At the HSE06@PBE level, a sheet of Sb2S3 (Pnma) (1 layer) shows an ionization potential (IP) of 5.72 eV.
According to DFT-PBE, BC₂N(110) (P222₁) (10.2 Å thick layer) has an ionization potential (IP) of 5.46 eV.